Q: What does HSE06 hybrid DFT give for MnP-type MoAs (Pnma) (+2% biaxial strain in the (001) plane, other dimensions held)?
A: The N(E) within ~0.2 eV of EF is 0.383 states/eV per atom, the strain energy is 15.41 meV per atom and the average of the two in-plane principal stresses (tension taken as positive) is 7.248 GPa.

Task: estimate the r2SCAN meta-GGA result for TiZr2Cu intermetallic (P4mm) (in the TiMo2Cu lattice).
Answer: N(E) within ~0.2 eV of EF 1.074 states/eV per atom and Fermi-surface average of vF 3.271 10⁵ m/s

Task: estimate the DFT (PBEsol) result for the manganese boride MnB4 (Immm) (under biaxial strain of -2.4% in the (100) plane).
Answer: first-shell B bond distance (max.) 2.153 angstrom and ε⊥ (normal to the (100) plane) 1.142 %

Task: estimate the DFT (PBEsol) result for the tungsten cobalt nickel silicide W2Co3NiSi6 (R3m).
Answer: volume per atom 13.3 Å^3/atom

Task: estimate the DFT (PBEsol) result for MgHg3Te4 (P-4m2).
Answer: C44 18.18 GPa, Hill-averaged Poisson ratio 0.354, polycrystalline longitudinal sound velocity 2.888 km/s, shear sound speed (polycrystalline) 1.372 km/s and ΘD (elastic) 141.4 K

Q: What does HSE06+D3(BJ) give for BrI3Mg4Te2 (Cm)?
A: The calculated direct gap Eg,dir is 2.241 eV, the hole effective mass mh* harmonically averaged over directions is 0.398 mₑ, the G_VRH is 16.50 GPa, the aggregate Young's modulus Y (VRH) is 41.31 GPa and the Hill-averaged Poisson ratio is 0.252.

Q: What does r2SCAN meta-GGA give for ZnAc2O4 (I4/mmm) (+0.5% biaxial strain in the (001) plane)?
A: The hole effective mass mh* harmonically averaged over directions is 0.707 mₑ, the strain energy is 0.495 meV per atom and the average of the two in-plane principal stresses (tension taken as positive) is 1.185 GPa.

Q: What does r2SCAN meta-GGA give for the aluminum indium nitride Al5InN6 (P2/m)?
A: The hole effective mass mh* harmonically averaged over directions is 0.889 mₑ.